r²SCAN+rVV10 gives an ultrathin sheet of GaSSbSe2 (bilayer, 180° twist, Se on top of Sb) (remark: doubtful) an ionization potential (IP) of 5.35 eV. r²SCAN+rVV10 predicts that SSeSn4Te2 (space group No. 6) has a directionally averaged hole effective mass (harmonic mean) of 0.192 m0.